Simulation summary

amorphous SiO2 with 4.1 OH per 100 Å² of surface, reaction iPrOH → OiPr* + H* (by O-H scission, opening one of the surface's Si-O bonds; iPrOH = isopropanol), surface cell area 1.45 nm²
functional: r2SCAN+rVV10
remark: one patch of a glass that a learned potential made; the slab has a lower form
newly formed H-O bond length in the product: 0.97 Å
newly formed O-Si bond length in the product: 1.62 Å

Al0.75Sc0.25N in the NaCl (B1) structure containing 4.17% yttrium on the metal sites, zero stress, one Al34Sc12Y2N48 special quasirandom structure (SQS)
functional: DFT-r2SCAN
remark: not checked against measurements
cell length a: 4.222 Å